{"compound": "B2 YAu", "method": "GGA-PBEsol", "DOS within ~0.2 eV of EF [states/eV per atom]": 0.608, "mean Fermi speed [10⁵ m/s]": 6.092, "Drude plasma energy ħω_p averaged over directions [eV]": 5.391, "orientation-averaged ρλ product [10⁻¹⁶ Ω m²]": 11.74}